Simulation summary

Calculations on Li3PO2S2 in Pbca with r²SCAN+rVV10 yield a calculated E$_g$ of 4.15 eV.

With rev-vdW-DF2, we obtain for LiCa2SbTe4 in I4/mmm a ΔH$_f$ of -1.05 eV per atom.

With r²SCAN, we obtain for PbInCl3 in R3c a highest hole effective mass in any crystal direction of 2.685 m0, a splitting between the top two valence bands at the VBM of 0.04 eV, a heavier-carrier mean m* of 1.92 m0 and a mean effective mass ratio max(m$_e$*, m$_h$*)/min(m$_e$*, m$_h$*) of 1.47.

With r²SCAN, we obtain for NaMg$_2$CdIn$_2$ in P4/mmm a ΔH$_f$ of -0.15 eV per atom.

Calculations on β-K$_2$CO$_3$ with HSE06 yield a static k value of 7.7. When K2CO3 (P21/c) is measured, the static permittivity is 5.6 (289 K).

Calculations on Ca$_3$Cd$_2$N in P-3m1 with r²SCAN yield a ΔH$_f$ of -0.49 eV per atom.

Calculations on Ba3SbN in R3m (element: Ba) with r²SCAN+rVV10, harmonic yield a frequency of the lowest-lying optic mode at the Brillouin-zone centre (r²SCAN, imaginary taken as negative) of 31 cm⁻¹, a highest Γ-point phonon frequency without LO-TO splitting (r2SCAN) of 207 cm⁻¹, a DFT (r2SCAN) frequency of the lowest-lying period-doubling lattice mode (imaginary taken as negative) of -2 cm⁻¹ and a maximum phonon energy ħω_max (r²SCAN) of 394 cm⁻¹.

Calculations on Li$_6$PbSi in R-3m with r²SCAN yield a maximum zone-center phonon frequency without the nonanalytic correction of 390 cm⁻¹, a frequency of the lowest-lying optical mode of 101 cm⁻¹ and a root mean square phonon frequency ω$_{rms}$ of 276 cm⁻¹.

With rev-vdW-DF2, we obtain for K$_2$OsO$_2$Cl$_4$ in I4/mmm a ΔH$_f$ of -1.44 eV per atom.

With r²SCAN, we obtain for Na$_5$PbSb in R3m an average volume per atom of 27.4 Å^3/atom.

With r²SCAN+U, we obtain for CoF2 in Fm-3m a magnetic moment of 0.00 μ_B/atom.

Calculations on Ti$_3$N$_2$H$_2$ in R-3m with r²SCAN yield a crystal density of 4.91 g/cm3, an E$_{compound}$ − E$_{competing}$ phases of -4 meV atom⁻¹, a cohesive energy per atom of 5.41 eV per atom and an electronic DOS g(E$_F$) of 0.32 per eV per atom.

With PBEsol, we obtain for C$_{2}$CoNaO$_{6}$ in R$\bar{3}$ a calculated direct gap E$_g$^dir of 1.36 eV.

With HSE06, we obtain for KPHF$_5$ in P4/nmm a calculated E$_g$ of 9.12 eV.

With r²SCAN, we obtain for NaAuZn2 in Fm-3m a minimum ħω_p over polarizations of 8.14 eV, a total solar absorptance of a smooth, flat surface of 20 %, a −ε′/ε″ (633 nm) of 1.14, a reflectivity R(λ = 633 nm) of 74 % and a visible light transmittance of a film 10 nm thick of 26 %.

Calculations on antifluorite Rb2O in Fm-3m with rev-vdW-DF2 yield a crystal density of 4.03 g/cm3 and an E$_{compound}$ − E$_{competing}$ phases of -123 meV atom⁻¹. Measurements on Rb2O (Fm-3m) find a density of 4.05 g/cm³ (fluorite, X-ray).

Calculations on NaBa$_2$(HF$_2$)F$_4$ in C2/m with r²SCAN yield a crystal density of 4.21 g/cm3, an E$_{compound}$ − E$_{competing}$ phases of 42 meV atom⁻¹ and a cohesive energy per atom of 4.70 eV per atom.

Calculations on CaMg$_2$GaN$_3$ in P6$_3$/mmc with r²SCAN (remark: without LO-TO splitting) yield a highest-frequency Γ mode without LO–TO splitting of 625 cm⁻¹.

With LDA, we obtain for AcS$_3$ in P6$_3$/m a TDDFT absorption depth at 30.4 nm of 168.6 nm, a TDDFT absorption depth at 58.4 nm of 14.0 nm, a TD-DFT reflectivity R at λ = 30.4 nm of 0.24 %, a TD-DFT reflectivity R at λ = 58.4 nm of 4.6 % and an α⁻¹(30.4 nm)/α⁻¹(58.4 nm) of 12.1.

With r²SCAN+rVV10, we obtain for InSb2Se4Br in R3m a magnetic moment of 0.00 μ_B/atom.

Calculations on Na$_7$InS$_3$ in I4/mmm with r²SCAN+rVV10 yield a ratio of the two largest principal plasma energies (smaller/larger) of 1.

Calculations on BaIn$_2$ in Imma with PBEsol yield a ΔH$_f$ of -0.55 eV per atom.

Calculations on Zr$_2$AsTe$_2$ in R-3m with r²SCAN yield a width of the hyperbolic energy window of 0.09 eV, a C* value in CIELAB colour space of 4, a L* of 68, an a* value of 3, a CIELAB yellow-blue coordinate b* of -2 and a minimum ħω_p over polarizations of 2.04 eV.

With r²SCAN, fully quasi-harmonic, we obtain for KB6 in Pm-3m a mean linear thermal expansion coefficient at room temperature within the full quasi-harmonic approximation (r2SCAN) of 4.9 ppm/°C.

With optB86b-vdW, we obtain for SbAs$_3$Te$_6$ in P3m1 an average volume per atom of 29.7 Å^3/atom.

Calculations on ThB$_6$ in Pm-3m with PBEsol yield a minimum eigenvalue of the electron-phonon resistivity tensor ρ$_e$-ph at room temperature of 5.76 uOhm cm, a ratio of the largest to the smallest principal resistivity of 1.00, a phonon contribution to the electrical resistivity at 77 K (Ziman formula) of 0.76 uOhm cm, a temperature coefficient of resistivity (TCR) due to electron-phonon scattering at room temperature of 0.48 % per K, a Drude scattering time τ at room temperature of 19.9 fs and a Drude plasma frequency ω$_p$ from PBEsol of 6.53 eV.

Calculations on AuSbO$_3$ in C2/m with r²SCAN+rVV10 yield an average volume per atom of 15.2 Å^3/atom.

Calculations on ZnF$_2$ in Fd-3m with r²SCAN yield a magnetic moment of 0.00 μ_B/atom.

With HSE06, we obtain for BaCdAsI in P-3m1 a calculated E$_g$ of 1.21 eV.

With r²SCAN with spin-orbit coupling, we obtain for BiSbS2I2 in Pmn21 an E$_g$ (r2SCAN+SOC) of 1.36 eV.

Calculations on Sr(N$_3$)$_2$ in R-3m with r²SCAN yield an average volume per atom of 16.2 Å^3/atom.

Calculations on Ir$_2$ZnGa in Fm-3m with r²SCAN yield a magnetic moment of 0.00 μ_B/atom.